DFT results

rhombohedral CaCd2Zn2Te5 (R3m) by HSE => min. optical phonon freq. at Γ (imag. as negative) 13.91 1/cm
tetragonal LiSr2BiO (P4/mmm) by HSE => density ρ 5.638 g/cc, average nearest-neighbor distance 2.624 Å, a-axis lattice constant 5.126 Å, lattice constant c 4.563 Å, average distance from the Bi site to its 12 nearest neighbors 3.496 Å
tetragonal ZrAgGa2 (P4/mmm), P = 1.5 GPa by r²SCAN (remark: without LO-TO splitting) => top zone-centre optical mode 227 1/cm
triclinic In5SnBiSb2Te (P1) by BEEF-vdW => Hill-averaged shear modulus G_H 14.56 GPa, E_VRH 37.43 GPa, largest normal-mode wavenumber at the simulation cell's Brillouin-zone center 169.0 1/cm, VRH Poisson's ratio 0.285, longitudinal sound velocity v_l (polycrystalline) 2.991 km/s, transverse acoustic velocity v_T in polycrystalline form 1.640 km/s
Cd2HgZnS4 (R3m) by GGA-PBEsol => enthalpy of formation -0.55 eV/atom
tetragonal silver gallium telluride (I-42d) by GGA-PBEsol => enthalpy of formation -0.23 eV/atom; vs experimental value: formation enthalpy = -140.2 kJ/mol
MgSe2 (R-3m), +1.2% biaxial strain in the (0001) plane by PET-OMat-S (machine-learned potential) => cell volume per atom 25.9 Å^3/atom
hexagonal SrMgZn4 (P6/mmm) by r²SCAN => enthalpy of formation -0.25 eV/atom
monoclinic ordered Sc0.5In0.25Al0.25N (C2/m), under uniaxial strain of -0.8% in the [100] direction by B1WC => theoretical bandgap energy 2.72 eV
hexagonal TiCoGe (P-62m), under uniaxial strain of -3.6% in the [11-20] direction by PBEsol+SOC => density of states N(E) averaged over approximately E_F ± 0.2 eV 0.803 states/eV per atom, largest local magnetic moment (spin contribution) 0.046 μ_B
tetragonal GaHCl (I4/mmm) by GGA-PBEsol => min. optical phonon freq. at Γ (imag. as negative) 24.25 1/cm, average ε_∞ 3.929, n_avg (long-wavelength limit, mean over directions) 1.982, extraordinary minus ordinary refractive index -0.393
cubic ordered MgSe0.75S0.25 (Pm-3m) by GGA-PBEsol => density ρ 3.895 g/cc, average nearest-neighbor distance 2.692 Å, mean interatomic distance between sulfur and its 6 nearest neighbouring atoms 2.692 Å, mean interatomic distance between selenium and its 6 nearest neighbouring atoms 2.692 Å
tetragonal Ni4Ag4Ge (I4/mmm) by HISS (remark: doubtful: it relaxed to a cell whose proportions differ from the given one's by over 8%) => cell volume per atom 15.4 Å^3/atom
orthorhombic BeCd2Zn2Te5 (Imm2) by HSE => theoretical bandgap energy 2.09 eV
monoclinic ordered Hf0.5Zr0.5GeO4 (Cm) by r²SCAN => cell volume per atom 12.2 Å^3/atom
trigonal PbGe (P3m1) by HSE => cell volume per atom 31.7 Å^3/atom